Q: What does r2SCAN+D4 give for GaTiTeSe2Cl (P-3m1, No. 164)?
A: The net magnetic moment is 0.00 μB per atom.

Q: What does SCAN give for PbO (R-3, No. 148)?
A: The net magnetic moment is 0.00 μB per atom.

Q: What does r2SCAN+rVV10 give for Rb2ThO3 (Immm, No. 71)?
A: The net magnetic moment is 0.00 μB per atom.

Q: What does r2SCANh give for TlAg47S24 (Pm)?
A: The net magnetic moment is 0.00 μB per atom.

Task: estimate the PBEsol result for Ga5Al3TiO14 (P1).
Answer: net magnetic moment 0.00 μB per atom

Q: What does r2SCAN give for Zr2RuPd2Bi2 (I4/mmm, No. 139) (remark: the magnetic order is undecided)?
A: The net magnetic moment is 0.02 μB per atom.

Q: What does r2SCAN give for MgNiGa5 (P4/mmm)?
A: The net magnetic moment is 0.00 μB per atom.

Task: estimate the r2SCAN result for GaZr2AsTeS (P-4m2, No. 115).
Answer: net magnetic moment 0.00 μB per atom

Task: estimate the r2SCAN+U result for Cs15KLi16Co7O28(CO4) (P1, No. 1).
Answer: net magnetic moment 0.07 μB per atom

Task: estimate the r2SCAN result for LiCaPd (P4/nmm, No. 129).
Answer: net magnetic moment 0.00 μB per atom

Q: What does r2SCAN give for MgIrGe (Pnma, No. 62)?
A: The net magnetic moment is 0.00 μB per atom.

Task: estimate the r2SCAN result for AcNiC2 (P41, No. 76).
Answer: net magnetic moment 0.00 μB per atom